DFT results

| Crystal | Space group | Case | Method | Remark | Result |
|---|---|---|---|---|---|
| MgCdZn₂S₄ | P3m1, trigonal | -1% uniaxial strain along [0001] | DFT-PBEsol | doubtful: the cell isn't fully relaxed | volume 21.6 A^3/atom |
| PtNiSi2 | Pmn21 | +3% uniaxial strain along [010], other dimensions held | vdW-DF-cx | - | density of electronic states g(E) within roughly 0.2 eV on either side of the Fermi level 0.293 states/eV per atom; elastic strain energy 9.841 meV/atom; uniaxial stress (tension positive) 7.257 GPa |
| Ga2AlAs3 | P3m1 | +1% uniaxial strain along [11-20] | DFT-PBEsol | - | length of lattice vector a 4.024 Å; lattice parameter c 9.829 Å; calculated density 4.683 g/cm^3; mean NN distance 2.461 Å; minimum first-shell coordination distance d_min of Ga 2.461 Å; maximum first-shell Ga–neighbour separation r_max 2.474 Å |
| ZnZrO₃ | R3c, rhombohedral | - | DFT-PBE | - | volume 12.1 A^3/atom |